DFT results

At the B2GP-PLYP-D3(BJ)//ωB97X-D3(BJ) level, the gas-phase ion-pair formation e⁻ + SiHF2Br → SiF2Br⁺ + H⁻ + e⁻ (remark: not checked against measurements) shows a thermochemical threshold energy at 0 K of 11.83 eV.

At the PBE0-D3(BJ)//ωB97X-D3(BJ) level, F⁺ fragment ion production via e⁻ + TaHF4 → TaHF3 + F⁺ + 2e⁻ in the gas phase (remark: not checked against measurements) shows a thermochemical threshold energy at 0 K of 23.37 eV.